Calculated properties

Calculations on Al2O3/GaN(0001) with C_N near the interface (6.1 Å from the Al2O3/N-face GaN(000-1) interface (interface 2), on the GaN side) with HISS (remark: one site in one model; the same calculation in HSE06 missed its lab check) yield a +1/0 trap level above the GaN valence band edge of 0.39 eV and a 0/-1 trap level above the GaN valence band edge of 1.11 eV. Calculations on an O vacancy near the interface of HfO2 on GaN(0001) (0.8 Å into the amorphous HfO2 from interface 1, the Ga face, (0001), of GaN against HfO2) with r2SCAN meta-GGA (remark: one site in one model; a metastable level in HSE06; includes a wider rearrangement of the stack; the same calculation in HSE06 missed its lab check) yield a +1/0 trap level above the GaN valence band edge of 1.48 eV. Calculations on an O vacancy with added 2 H near the interface of SiO2 on the polar faces of GaN (1.4 Å into the amorphous SiO2 from interface 2, the N face, (000-1), of GaN against SiO2) with TASK (remark: one site in one model; a metastable level in HSE06; the same calculation in HSE06 missed its lab check) yield a +1/0 trap level above the GaN valence band edge of 1.30 eV. With HISS, we obtain for substitutional C on the N site near the interface of Si3N4 on the polar faces of GaN (3.9 Å from the Si3N4/Ga-face GaN(0001) interface (interface 1), on the GaN side) (remark: one site in one model; the same calculation in HSE06 missed its lab check) a 0/-1 trap level above the GaN valence band edge of 1.26 eV.